According to DFT-r2SCAN, hexagonal AsPtTb (space group P63/mmc) (remark: 4f moments left out) has a magnetic moment of 0.00 μ_B/atom.
At the DFT-HSE06 level, wurtzite indium phosphide shows a magnetic moment of 0.00 μ_B/atom.
At the r²SCAN+D4 level, orthorhombic ordered Ta0.5Nb0.5WS4 (space group Pmm2) shows a magnetic moment of 0.00 μ_B/atom.
According to DFT-r2SCAN, cubic Pt3Sb4Zr3 (space group I-43d) has a magnetic moment of 0.00 μ_B/atom.